{"formula": "InIr4Sb3Sr2", "sg": "P-4m2", "case": "neutral Ir vacancy (V_Ir) (site 3 of 3), periodic cell with 40 atoms", "xc": "r2SCAN-L", "mean density of states in a window of roughly ±0.4 eV centred on EF [states/eV per atom]": 0.573}
{"formula": "Se4TaW", "sg": "Pmma", "xc": "DFT (r2SCAN)", "mean density of states in a window of roughly ±0.4 eV centred on EF [states/eV per atom]": 0.426}
{"formula": "inverse Heusler CoFe2Ge", "case": "Cu on the Fe site (Cu_Fe) (next to 4 Fe and 4 Ge), doped with 25% copper", "xc": "SCAN", "mean density of states in a window of roughly ±0.4 eV centred on EF [states/eV per atom]": 0.448, "spin polarisation near the Fermi level [%]": -24.73, "cell spin magnetic moment [μB]": 10.88, "maximum spin magnetic moment on a single atom [μB]": 2.933}
{"formula": "MoS2Te2Zr", "sg": "Cm", "xc": "r2SCAN+D3(BJ)", "mean density of states in a window of roughly ±0.4 eV centred on EF [states/eV per atom]": 0.588}
{"formula": "Al4CoPt3", "sg": "Im-3m", "xc": "r2SCAN+SOC", "mean density of states in a window of roughly ±0.4 eV centred on EF [states/eV per atom]": 0.283, "maximum spin magnetic moment on a single atom [μB]": 1.540, "magnitude of the largest atomic orbital magnetic moment [μB]": 0.038, "formation energy referenced to the Pm-3m phases of CoAl and PtAl [meV/atom]": -18.01}
{"formula": "Ca2PdPtSn4", "sg": "Amm2", "case": "Au on the Pd site (Au_Pd), 1 out of 4", "xc": "DFT-PBEsol", "mean density of states in a window of roughly ±0.4 eV centred on EF [states/eV per atom]": 0.344}
{"formula": "In4LaPd", "sg": "Cmcm", "xc": "DFT-PBEsol", "mean density of states in a window of roughly ±0.4 eV centred on EF [states/eV per atom]": 0.372, "arithmetic mean of the Voigt and Reuss shear moduli [GPa]": 32.90, "isotropic Young's modulus in the Voigt–Reuss–Hill (VRH) scheme [GPa]": 86.00, "Voigt-Reuss-Hill Poisson ratio ν_VRH": 0.307, "polycrystalline longitudinal sound velocity [km/s]": 3.763, "speed of sound (shear waves, polycrystal) [km/s]": 1.986}
{"formula": "Ge2Pt", "sg": "Pnnm", "case": "Ag on the Pt site (Ag_Pt), 1 out of 8", "xc": "hybrid DFT (HSE06)", "mean density of states in a window of roughly ±0.4 eV centred on EF [states/eV per atom]": 0.264}
{"formula": "A15 AlNb3", "sg": "Pm-3n", "case": "Au on the Nb site (Au_Nb), 1 out of 24", "xc": "rev-vdW-DF2", "mean density of states in a window of roughly ±0.4 eV centred on EF [states/eV per atom]": 1.054}
{"formula": "B2TiW", "sg": "Pmc2_1", "case": "neutral B interstitial (B_i), periodic cell with 32 atoms", "xc": "DFT (r2SCAN)", "mean density of states in a window of roughly ±0.4 eV centred on EF [states/eV per atom]": 0.216}
{"formula": "Fe2MnNZn", "sg": "P4/mmm", "xc": "DFT-PBEsol", "mean density of states in a window of roughly ±0.4 eV centred on EF [states/eV per atom]": 0.878, "spin polarisation near the Fermi level [%]": -13.97, "maximum spin magnetic moment on a single atom [μB]": 1.328}
{"formula": "HfNi2Si3Ti2", "sg": "Pm", "case": "neutral antisite Ni on the Ti sublattice (Ni_Ti) (9-fold site), periodic cell with 32 atoms", "xc": "r2SCAN+rVV10", "mean density of states in a window of roughly ±0.4 eV centred on EF [states/eV per atom]": 0.729}
{"formula": "AlB4Cr2V", "sg": "Pmmm", "case": "neutral O interstitial (O_i), periodic cell with 32 atoms", "xc": "DFT (r2SCAN)", "mean density of states in a window of roughly ±0.4 eV centred on EF [states/eV per atom]": 0.335}
{"formula": "Nb6Si5", "sg": "C2/c", "case": "Ta on the Nb site (Ta_Nb) (8-fold site), 1 out of 24", "xc": "DFT (r2SCAN)", "mean density of states in a window of roughly ±0.4 eV centred on EF [states/eV per atom]": 0.494}
{"formula": "AlPt6Ta", "sg": "P4/mmm", "case": "neutral Al vacancy (V_Al), periodic cell with 32 atoms", "xc": "rVV10", "mean density of states in a window of roughly ±0.4 eV centred on EF [states/eV per atom]": 0.470}
{"formula": "ZrTiCu2Si4", "sg": "P4mm", "case": "neutral Ti vacancy, 32-atom cell", "xc": "DFT (LDA)", "mean density of states in a window of roughly ±0.4 eV centred on EF [states/eV per atom]": 0.419}